compound  symmetry  system  theory  remark  substitution energy [eV]
ScAuZnIn  F-43m  Ga incorporated on the Zn sublattice (Ga(Zn)), 1/8 substitution  r²SCAN+SOC  doubtful: it includes the strain energy of another functional's geometry  0.22